compound	symmetry	case	theory	result
NbReS8TaZr	Cm	-	optB88-vdW	DOS within ~0.4 eV of EF 0.352 states/eV per atom
Cu2La2O5	Pbam	-1.2% biaxial strain in the (001) plane	r²SCAN	DOS within ~0.4 eV of EF 0.236 states/eV per atom; energy difference ΔE with respect to the unstrained lattice 2.964 meV atom⁻¹; average of the two in-plane principal stresses (tension taken as positive) -3.266 GPa
FeNi2B	Pnma	+0.5% biaxial strain in the (001) plane	r²SCAN	DOS within ~0.4 eV of EF 0.590 states/eV per atom; spin polarization near the Fermi level -42.81 %; maximum spin magnetic moment on a single atom 2.782 μ_B
ZnMoF6	P4/mmm	P4/mmm order with 33% unlike pairs	TASK	DOS within ~0.4 eV of EF 0.287 states/eV per atom; spin polarization near the Fermi level 80.84 %; maximum spin magnetic moment on a single atom 1.974 μ_B